Within transition-state theory on HSE06-D3(BJ)//r2SCAN+rVV10 with a ωB97M-V cluster correction, the etch step (*Ge)2(*GeH)GeH + H2O(g) + H2O(g) → (*Ge)2(*GeH)Ge(OH) + H2(g) + H2O(g) (H2O replacing H, with a second H2O as the proton's relay) on hydrogen-passivated Ge(100)-2×1 surface with one hydrogen atom on each dimer atom (simulation cell of 1.28 nm²) (remark: r2SCAN+rVV10 missed its lab check on barriers) is found to have a log10 of the rate constant of crossing the barrier in s⁻¹ (from the adsorbed state, 25 °C) of -21.8, a log10 of the rate constant of crossing the barrier in s⁻¹ (from the adsorbed state, 250 °C) of -8.2 and a log10 of the rate constant of crossing the barrier in s⁻¹ (from the adsorbed state, 600 °C) of -1.1.

The reaction Ta(NMe2)5 → Ta(NMe2)4* + NMe2* (dissociative adsorption) on bare Ru(0001) (1.01 nm² cell) was studied in transition-state theory on r2SCAN+rVV10 (remark: this method missed its lab check on barriers; crowded by its periodic images), where its log10 of the rate constant of crossing the barrier in s⁻¹ (from the adsorbed state, 100 °C) equals 7.6, its log10 of the rate constant of crossing the barrier in s⁻¹ (from the adsorbed state, 200 °C) equals 8.7, its log10 of the rate constant of crossing the barrier in s⁻¹ (from the adsorbed state, 300 °C) equals 9.5 and its log10 of the rate constant of crossing the barrier in s⁻¹ (from the adsorbed state, 400 °C) equals 10.1.